r²SCAN + transition-state theory gives a-In-W-O (In:W = 5:1) containing an H_i defect (sample mean) (remark: a learned potential made the glass; the activation energy is too high, to judge by measurements on In-Ga-Zn oxides) an activation energy of diffusion for the defect in the +1 charge state, 100–400 °C of 1.26 eV.
DD-PBE0 + transition-state theory with r²SCAN prefactors gives interstitial H in amorphous In-Al-Zn-O with an In:Al:Zn atomic ratio of 3:1:2 (simulation cell of 154 atoms, sample ID 4) (remark: a learned potential made the glass; the activation energy is too high, to judge by measurements on In-Ga-Zn oxides) an activation energy of diffusion for the defect in the +1 charge state, 100–400 °C of 1.40 eV and a common logarithm of the pre-exponential diffusion constant D₀ in cm² s⁻¹, charge state +1, 100 to 400 °C of -1.8.
r²SCAN + transition-state theory predicts that interstitial H in amorphous In-Sn-Zn-O with an In:Sn:Zn atomic ratio of 3:1:2 (simulation cell of 145 atoms, sample ID 6) (remark: a learned potential made the glass; the activation energy is too high, to judge by measurements on In-Ga-Zn oxides) has an activation energy of diffusion for the defect in the +1 charge state, 100–400 °C of 1.12 eV and a common logarithm of the pre-exponential diffusion constant D₀ in cm² s⁻¹, charge state +1, 100 to 400 °C of -1.4.
HSE06 + transition-state theory with r²SCAN prefactors predicts that interstitial H in amorphous In-Si-Zn-O with an In:Si:Zn atomic ratio of 3:1:2 (simulation cell of 145 atoms, sample ID 6) (remark: a learned potential made the glass; the activation energy is too high, to judge by measurements on In-Ga-Zn oxides) has an activation energy of diffusion for the defect in the +1 charge state, 100–400 °C of 1.04 eV and a common logarithm of the pre-exponential diffusion constant D₀ in cm² s⁻¹, charge state +1, 100 to 400 °C of -2.1.
HSE06 (relaxed in HSE06) + transition-state theory with r²SCAN prefactors predicts that a-In-Ti-O (In:Ti = 5:1) containing an H_i defect (simulation cell of 155 atoms, sample ID 4) (remark: a learned potential made the glass; the activation energy is too high, to judge by measurements on In-Ga-Zn oxides) has an activation energy of diffusion for the defect in the +1 charge state, 100–400 °C of 0.97 eV and a common logarithm of the pre-exponential diffusion constant D₀ in cm² s⁻¹, charge state +1, 100 to 400 °C of -1.7.
HISS + transition-state theory with r²SCAN prefactors gives interstitial H in amorphous In-Ga-Mg-O with an In:Ga:Mg atomic ratio of 1:1:1 (simulation cell of 154 atoms, sample ID 2) (remark: a learned potential made the glass; the activation energy is too high, to judge by measurements on In-Ga-Zn oxides) an activation energy of diffusion for the defect in the +1 charge state, 100–400 °C of 1.04 eV and a common logarithm of the pre-exponential diffusion constant D₀ in cm² s⁻¹, charge state +1, 100 to 400 °C of -2.1.
HSE06 + transition-state theory with r²SCAN prefactors predicts that a-In-Hf-O (In:Hf = 5:1) containing an H_i defect (simulation cell of 155 atoms, sample ID 1) (remark: a learned potential made the glass; the activation energy is too high, to judge by measurements on In-Ga-Zn oxides) has an activation energy of diffusion for the defect in the +1 charge state, 100–400 °C of 1.27 eV and a common logarithm of the pre-exponential diffusion constant D₀ in cm² s⁻¹, charge state +1, 100 to 400 °C of -1.3.